Simulation summary

With HSE, we obtain for Ti on Hf's site next to a vacancy of O in monoclinic HfO2 [P21/c] (on the O site with 3 Hf neighbours at a mean 2.08 Å, net spin 1 μB at charge +1 and 2 μB at charge 0) a ΔQ (+1/0) of 2.79 amu^½ Å and a maximum displacement of any atom between the q = +1 and q = 0 geometries of 0.19 Å.